DFT results

La2Ni4P3Sn (P-4m2, no. 115)
functional: r2SCAN
absorption of a small sphere in water (400 to 700 nm): 16 μm²/μm³
absorption of a small sphere in water (700 to 1350 nm): 7.6 μm²/μm³

C18H16O5S (P-1, no. 2)
functional: r2SCAN+rVV10
electrons per atom (filled shells, C 2p): 2.7
band centre from the valence band top (filled shells, C 2p): -5.23 eV
electrons per atom (filled shells, H 1s): 0.7
band centre from the valence band top (filled shells, H 1s): -5.67 eV
electrons per atom (filled shells, O 2p): 4.5
band centre from the valence band top (filled shells, O 2p): -3.82 eV

ErF6Tm (Fm-3m, no. 225)
functional: r2SCAN
mean electron effective mass: 0.64 electron masses

Cl4CsInTl2 (P2/m, no. 10)
functional: HSE06
calculated least direct gap: 3.06 eV
calculated band gap with spin-orbit coupling: 2.90 eV
calculated least direct gap with spin-orbit coupling: 2.90 eV

Bi2TeY3 (Immm, no. 71)
functional: r2SCAN+rVV10
colour CIELAB (L*): 67
colour CIELAB (a*): -1
colour CIELAB (b*): -2
colour CIELAB (C*): 2

AgCaGa (C2/m, no. 12)
functional: r2SCAN
interband ε2 (3 eV): 7.3
interband ε2 (5 eV): 4.7

Al4CuRh5 (P4/mmm, no. 123)
functional: r2SCAN
plasma frequency: 4.01 eV
rms Fermi velocity: 5.33 ×10⁵ m/s
resistivity times mean free path: 17.6 ×10⁻¹⁶ Ω m²
lowest plasma frequency: 2.89 eV
highest plasma frequency: 4.46 eV
resistivity times mean free path along best axis: 14.3 ×10⁻¹⁶ Ω m²

Au2BaInMg (I-4m2, no. 119)
functional: r2SCAN
wavelength (dip in reflectance): 480 nm
reflectance (dip in reflectance): 45 %

RbNpO3 (Pm-3m)
functional: r2SCAN+U
largest spin moment within a sphere: 1.88 μB

GeSeY (P4/nmm, no. 129)
functional: r2SCAN
absorption of a small sphere in water (400 to 700 nm): 24 μm²/μm³
absorption of a small sphere in water (700 to 1350 nm): 4.4 μm²/μm³

I6InLiNa2 (R3, no. 146)
functional: r2SCAN+rVV10
calculated least direct gap with spin-orbit coupling: 2.04 eV

Mg3ZrIr4 (P4/mmm)
functional: r2SCAN
electrons per atom (filled shells, Zr 4d): 3.1
band centre from the Fermi level (filled shells, Zr 4d): -3.02 eV
electrons per atom (filled shells, Ir 5d): 8.4
band centre from the Fermi level (filled shells, Ir 5d): -2.33 eV

Au2Pd6Zn (C2/m, no. 12)
functional: r2SCAN
resistivity times mean free path along worst axis: 17.3 ×10⁻¹⁶ Ω m²

BaSr2Ir (Cm)
functional: r2SCAN+rVV10
states at the Fermi level per eV per atom of its element (Ba 5d): 0.48
states at the Fermi level per eV per atom of its element (Sr 4d): 0.44
states at the Fermi level per eV per atom of its element (Ir 5d): 0.14

AgKS4Y2 (Cmcm, no. 63)
functional: r2SCAN shifted to the HSE06 gap
refractive index at 589 nm (along a): 2.49
refractive index at 589 nm (along b): 2.42
refractive index at 589 nm (along c): 2.52

Ga4PtRh7 (P-1, no. 2)
functional: r2SCAN
states at the Fermi level per eV per atom of its element (Rh 4d): 0.95
states at the Fermi level per eV per atom of its element (Pt 5d): 0.58
states at the Fermi level per eV per atom of its element (Ga 4s): 0.044
states at the Fermi level per eV per atom of its element (Ga 4p): 0.14